Calculated properties

According to PBEsol on HSE06 geometries, a defect pair of Zn on a lattice site and a Na interstitial (Zn(Si)–Naᵢ) in c-Si (q = 0, S = 1/2, approximate Cs symmetry) (remark: probably depends on the cell's size) has a total sodium spin population of 0.01 electrons, a total silicon spin population of 0.92 electrons and a total zinc spin population of 0.07 electrons.